First-principles data

When Pt7Cu5 (P4mm) is calculated with HSE06 hybrid DFT, the density of states within about 0.4 eV of the Fermi level is 0.611 states/eV per atom.
When V_Ni[0] (site 3 of 3) in Ni3Si (I4/mmm) (32-atom cell) is calculated with DFT-LDA, the density of states within about 0.4 eV of the Fermi level is 0.896 states/eV per atom.
When N_Ga[0] in Sc3GaN (Pm-3m) (35-atom cell) is calculated with r2SCAN+SOC, the density of states within about 0.4 eV of the Fermi level is 0.542 states/eV per atom.
We ran rVV10 on Hf2S3Se (Pm) and found that its hole mass (harmonic mean over directions) is 0.353 m_e.
We ran HSE06 hybrid DFT on Cd substituting for In (site 5 of 5) in In5GaNAs5 (P1) (1 in 10) and found that its calculated gap between filled and empty levels is 0.000 eV.
When a neutral C interstitial in Ru2CoAl3 (P4/nmm) (24-atom cell) is calculated with r2SCAN+rVV10, the density of states within about 0.4 eV of the Fermi level is 0.349 states/eV per atom.
We ran GGA-PBEsol on Ta3AsP2 (P-6m2) and found that its volume is 16.0 Å³/atom.
We ran GGA-PBEsol on PdB11Si4 (P1) (far pair) (remark: doubtful: the reference from which the result counts may be unsound) and found that its interaction energy of the pair (negative for attraction) is -1.795 eV.
We ran optB86b-vdW on a (11-20)-oriented CrWCN surface (P3m1) (8.4 Å film) (remark: doubtful: it includes the strain energy of another functional's geometry) and found that its surface energy is 3.43 J/m2.
When ordered Ga0.4Al0.6Sb0.4P0.6 (Cm) is calculated with GGA-PBEsol, the formation energy is -0.32 eV/atom.
We ran HSE06 hybrid DFT on Sc4PtPd2Zn (C2/m) and found that its volume is 18.1 Å³/atom.
When V_Pt[0] in Sc4PtAu3 (Pmmm) (32-atom cell) is calculated with HSE06 hybrid DFT, the density of states within about 0.4 eV of the Fermi level is 0.483 states/eV per atom.
We ran DFT-LDA on V_Ba[0] (site 2 of 2) in Ba2In2O5 (C2/c) (36-atom cell) (remark: doubtful: the moment doesn't fit the electron count, so bands are partly filled on this k-mesh) and found that its net spin moment of the cell is 1.863 μB and its largest spin moment on one atom is 0.553 μB.
When the (110) surface of PtAu3 (P4/mmm) (6.1 Å film) is calculated with r2SCAN meta-GGA, the calculated band gap is 0.00 eV.
We ran r2SCAN+D3(BJ)-ATM on B substituting for Zn (site 2 of 2) in Zn3Ta2O8 (C2/c) (1 in 6) and found that its net spin moment of the cell is 1 μB and its largest spin moment on one atom is 0.359 μB.
When Se_F (3-fold site) in KH4F5 (I4_1/a) (1 in 20) is calculated with GGA-PBEsol, the substitution energy is 5.36 eV.